Mn3O5(OH) (space group Pmn2_1) | r2SCAN+U | magnetization M 1.00 μ_B/atom
K2FeO3 (space group Pbcn) | r2SCAN+U | magnetization M 0.00 μ_B/atom
RbBePO4 (space group F-43m) | r²SCAN | magnetization M 0.00 μ_B/atom
CsSc2AsS2 (space group P-3m1) | r2SCAN+rVV10 | magnetization M 0.00 μ_B/atom
NaPdAu (space group Imma) | r²SCAN | magnetization M 0.00 μ_B/atom
Fe2CrO4 (space group Imma) | r2SCAN+U | magnetization M 0.14 μ_B/atom; vs expt.: Fe2CrO4 (spinel, Fd-3m): saturation moment per atom 0.292 μB (10 K)
Mg5(OH)10·18H2O (space group P1) | r2SCAN+rVV10 | magnetization M 0.00 μ_B/atom
LiBePO4 (space group I2_12_12_1) | r²SCAN | magnetization M 0.00 μ_B/atom